## titanium cobalt silicide TiCoSi [P6̄2m], substitutional magnesium impurity at the titanium site, with 11.1% magnesium
BEEF-vdW results
optical reflectance for 589 nm light: 55.01 %
n(589 nm): 3.388
optical constant k at λ = 589 nm: 3.297
n(193 nm): 1.836
optical constant k at λ = 193 nm: 1.996

## tungsten silicide W₂Si [P3̄1m]
AM05 results
optical reflectance for 589 nm light: 52.66 %
n(589 nm): 4.716
optical constant k at λ = 589 nm: 2.679
n(193 nm): 1.420
optical constant k at λ = 193 nm: 2.615

## UMnO4 [Imma]
GGA-PBEsol results
optical reflectance for 589 nm light: 24.73 %
n(589 nm): 2.567
optical constant k at λ = 589 nm: 0.959
n(193 nm): 1.888
optical constant k at λ = 193 nm: 1.203

## calcium magnesium aluminum nitride CaMg₂Al₂N₄ [Cm]
HSE06+BSE results
optical reflectance for 589 nm light: 16.21 %
n(589 nm): 2.348

## C15 ZrMo2 [Fd-3m], neutral Zr-on-Mo antisite, 24-atom cell
MS-PBEl results
optical reflectance for 589 nm light: 65.17 %
n(589 nm): 4.037
optical constant k at λ = 589 nm: 4.582
n(193 nm): 1.094
optical constant k at λ = 193 nm: 2.853

## Ti2Cu3NiAl2 [Pn-3m]
GGA-PBEsol results
optical reflectance for 589 nm light: 43.28 %
n(589 nm): 3.202
optical constant k at λ = 589 nm: 2.219
n(193 nm): 1.376
optical constant k at λ = 193 nm: 2.432

## gold silicide Au₆Si [R3̄]
v2-sregTM results
optical reflectance for 589 nm light: 65.14 %
n(589 nm): 1.672
optical constant k at λ = 589 nm: 3.471
n(193 nm): 1.696
optical constant k at λ = 193 nm: 1.685

## In₄Sn₂GaBi intermetallic [P4̄m2]
r²SCAN results
optical reflectance for 589 nm light: 85.18 %
n(589 nm): 1.749
optical constant k at λ = 589 nm: 6.297
n(193 nm): 0.233
optical constant k at λ = 193 nm: 1.940

## Pd5Pt7Al4 [Amm2]
r²SCAN results
optical reflectance for 589 nm light: 60.66 %
n(589 nm): 3.567
n(193 nm): 1.661
optical constant k at λ = 193 nm: 1.689

## vanadium indium oxide VInO₃ [R3c]
GGA-PBEsol results
optical reflectance for 589 nm light: 17.08 %
n(589 nm): 1.982
optical constant k at λ = 589 nm: 0.817
n(193 nm): 1.955
optical constant k at λ = 193 nm: 1.374

## Ag6SnSO8 [I41/amd]
GGA-PBEsol results
optical reflectance for 589 nm light: 26.35 %
n(589 nm): 2.792
optical constant k at λ = 589 nm: 0.886
n(193 nm): 1.857
optical constant k at λ = 193 nm: 0.847

## zirconium vanadium boride ZrVB₄ [P6/mmm], substitutional hafnium impurity at the zirconium site, substitution level 1/4
optB86b-vdW results
optical reflectance for 589 nm light: 50.75 %
n(589 nm): 2.758
optical constant k at λ = 589 nm: 2.877
n(193 nm): 2.330
optical constant k at λ = 193 nm: 1.763

## nickel cadmium fluoride NiCdF₆ [R3̄], substitutional zinc impurity at the cadmium site, substitution level 1/4
r²SCAN results
remark: doubtful: two programs disagree under PBEsol
optical reflectance for 589 nm light: 21.89 %
n(589 nm): 2.735
optical constant k at λ = 589 nm: 0.239

## MoCu₅ intermetallic [P2/m]
r²SCAN results
optical reflectance for 589 nm light: 51.67 %
n(589 nm): 3.552
optical constant k at λ = 589 nm: 2.945
n(193 nm): 1.522
optical constant k at λ = 193 nm: 1.842

## ZnAl₅ intermetallic [P2/m]
MS0 results
optical reflectance for 589 nm light: 89.91 %
n(589 nm): 1.462
optical constant k at λ = 589 nm: 7.202
n(193 nm): 0.106
optical constant k at λ = 193 nm: 2.271

## 3C-BaRuO₃
r²SCAN results
optical reflectance for 589 nm light: 12.83 %
n(589 nm): 1.947
optical constant k at λ = 589 nm: 0.500
n(193 nm): 1.671
optical constant k at λ = 193 nm: 0.959

## gold silver fluoride AuAgF₆ [R3̄]
GGA-PBEsol results
remark: doubtful
optical reflectance for 589 nm light: 46.34 %
optical constant k at λ = 589 nm: 1.920
optical constant k at λ = 193 nm: 0.662

## B1 CdTe
GGA-PBEsol results
optical reflectance for 589 nm light: 44.09 %
n(589 nm): 4.682
optical constant k at λ = 589 nm: 1.099
n(193 nm): 1.607
measured: CdTe (F-43m): refractive index = 2.75 (at 1400 nm)

## barium niobium tin oxide Ba₂NbSnO₆ [Fm3̄m]
GGA-PBEsol results
optical reflectance for 589 nm light: 12.77 %
n(589 nm): 2.108
optical constant k at λ = 589 nm: 0.083
n(193 nm): 1.827
optical constant k at λ = 193 nm: 0.838

## rhombohedral BiAlO3 [R3c]
r²SCAN results
optical reflectance for 589 nm light: 17.62 %
n(589 nm): 2.447
optical constant k at λ = 589 nm: 0.000
n(193 nm): 2.562
optical constant k at λ = 193 nm: 1.830
lowest photon energy hν with α ≥ 10 μm⁻¹: 3.986 eV

## Ti₂PtAl₃ intermetallic [P6₃/mmc]
WC results
remark: doubtful
optical reflectance for 589 nm light: 53.18 %
n(589 nm): 2.845
optical constant k at λ = 589 nm: 3.086
n(193 nm): 1.319
optical constant k at λ = 193 nm: 2.481

## Cd₃Y₃PtCu₂ intermetallic [P6̄2m]
GGA-PBEsol results
optical reflectance for 589 nm light: 57.56 %
n(589 nm): 2.300
optical constant k at λ = 589 nm: 3.285
n(193 nm): 1.065
optical constant k at λ = 193 nm: 1.687

## benitoite-type BaSi₄O₉, substitutional indium impurity at the silicon site (6-fold site), substitution level 1/8
r²SCAN results
optical reflectance for 589 nm light: 4.229 %
n(589 nm): 1.513
optical constant k at λ = 589 nm: 0.065
n(193 nm): 1.892
optical constant k at λ = 193 nm: 0.050

## hafnium gallium nitride Hf₆Ga₂N [P3̄m1]
r²SCAN results
optical reflectance for 589 nm light: 49.76 %
n(589 nm): 3.052
optical constant k at λ = 589 nm: 2.807
n(193 nm): 1.771
optical constant k at λ = 193 nm: 2.182